When Si2CGe (P3m1) is calculated with GGA-PBEsol, the lattice constant a is 3.423 Å, the lattice constant c is 5.957 Å, the density is 3.869 g/cm³ and the mean distance to the nearest neighbour is 2.037 Å.
When VHfCN (I-4m2) is calculated with SevenNet-0 (machine-learned potential), the volume is 10.7 Å³/atom.
We ran GGA-PBE on NiRuSi₂ (Pmn2₁, no. 31) and found that its density is 6.869 g/cm³, its mean distance to the nearest neighbour is 2.355 Å, its lattice constant a is 3.053 Å, its lattice constant b is 5.468 Å, its lattice constant c is 6.253 Å and its mean distance from the Si site to its 8 nearest neighbours is 2.473 Å.
When ordered GeS₀.₁₂₅Se₀.₈₇₅ (Pm, no. 6) (applied [010]–[100] shear of +3.6%) is calculated with PBE0@PBE, the computed smallest direct gap is 1.832 eV.
We ran GGA-PBE on L21 Zn₂CuAu ([111] axis strained uniaxially by -1%) and found that its lattice constant a is 6.158 Å, its density is 11.13 g/cm³, its mean distance to the nearest neighbour is 2.637 Å, its shortest distance from Au to its first shell of neighbours is 2.653 Å and its longest distance from Au to its first shell of neighbours is 2.671 Å. Measurements on unstrained Zn2CuAu (Cu2MnAl type, Fm-3m) find a = 6.112 Å.
We ran GGA-PBE on SnTiBa₂O₆ (P4mm, no. 99) (ε_biax = -1% in the (001) plane) (remark: doubtful) and found that its hole mass (harmonic mean over directions) is 1.140 m_e.
We ran DFT-LDA on Ti2VCu3 (P3m1) (at 2 GPa) and found that its computed band gap is 0.00 eV.
We ran PET-OMAD-S (machine-learned potential) on AgAuS (Pnma) and found that its volume is 19.9 Å³/atom.
When Co4GeSi3 (R3) (+1.5% biaxial strain in the (0001) plane) is calculated with GGA-PBEsol, the volume is 11.1 Å³/atom.
When Ru₂Ta₄N₃ (C2/m, no. 12) (ε_biax = +1.5% in the (001) plane) is calculated with r²SCAN, the computed band gap is 0.00 eV.
We ran PET-OMat-S+D3(BJ) (machine-learned potential) on SnZrO₄ (P3̄m1, no. 164) (ε_biax = -0.75% in the (0001) plane) and found that its volume is 13.7 Å³/atom.
We ran PET-OMAD-S (machine-learned potential) on ordered Cd₀.₂₅Hg₀.₂₅Zn₀.₅Se (P3m1, no. 156) (remark: without LO-TO splitting) and found that its highest zone-center phonon is 223 cm-1.
When GaIn₂P₃ (P3m1, no. 156) (ε_biax = +1.5% in the (0001) plane) is calculated with WC, the hole mass (harmonic mean over directions) is 0.184 m_e.
We ran PBE+D3(BJ) on ordered NbSe₀.₅Te₁.₅ (P3m1, no. 156) and found that its density is 7.313 g/cm³, its mean distance to the nearest neighbour is 2.725 Å, its lattice constant a is 3.565 Å, its lattice constant c is 13.36 Å and its mean distance from the Nb site to its 6 nearest neighbours is 2.742 Å.
We ran LAK on MnGeN₂ (P3m1, no. 156) (ε_biax = +2% in the (0001) plane) (remark: not the ground state) and found that its density of states within about 0.2 eV of the Fermi level is 0.247 states/eV per atom, its mean Fermi velocity is 2.801 10⁵ m/s, its spin polarisation near the Fermi level is -17.59 % and its largest spin moment on one atom is 4.160 μB. Measurements on unstrained MnGeN2 (Pna21) find an ordered moment of 3.5 μB (for Mn, 298 K).
When Ni₃PtSiGe₃ (Pm, no. 6) is calculated with GGA-PBEsol, the shortest distance from Ni to its first shell of neighbours is 2.309 Å and the longest distance from Ni to its first shell of neighbours is 2.876 Å.